* InGaZnO4 in the amorphous phase, O atom (bonded to 1 In, 1 Ga and 1 Zn; 3.54 Å from the defect) at an O vacancy holding one H (charge +1; as H on metal; the missing O was bonded to 2 In and 1 Ga; nearest metals Ga at 1.8 Å, In at 2.2 Å, In at 3.0 Å, Ga at 3.7 Å and Ga at 3.7 Å): r2SCAN meta-GGA (remark: not checked against measurements; a learned potential made the glass; without the cell's charged background, about 0.2 eV higher per unit of positive charge; with the core hole its sign may differ) initial-state O 1s binding energy relative to the average for oxygen in the defect-free film -0.21 eV, initial-state contribution to the O 1s binding energy shift, referenced to the same atom with no defect present 0.04 eV